According to r2SCAN+rVV10, Pca2₁ ZrO<sub>2</sub> with 3.12% Sr on cation sites, compensated by vacancies on 1.56% of O sites (clamped to the polar phase's (001) plane at +3% biaxial strain, in its own lowest orientation, one quasi-random Zr31SrO63 cell) has an effective coordination number (ECN) of Sr of 6.2, a mean bond distance of Sr to its bonded neighbours of 2.465 angstrom, an effective coordination number (ECN) of Zr of 6.4, a mean bond distance of Zr to its bonded neighbours of 2.150 angstrom, an effective coordination number (ECN) of O of 3.2 and a mean bond distance of O to its bonded neighbours of 2.152 angstrom.
According to r2SCAN+rVV10, polar orthorhombic (Pca21) HfO2 with Sr on 3.12% of the cation sites and compensating vacancies on 1.56% of the O sites (clamped to the polar phase's (001) plane at -2% biaxial strain, in its own lowest orientation, one quasi-random Hf31SrO63 cell) has an effective coordination number (ECN) of Sr of 6.2, a mean bond distance of Sr to its bonded neighbours of 2.434 angstrom, an effective coordination number (ECN) of Hf of 6.6, a mean bond distance of Hf to its bonded neighbours of 2.126 angstrom, an effective coordination number (ECN) of O of 3.4 and a mean bond distance of O to its bonded neighbours of 2.127 angstrom.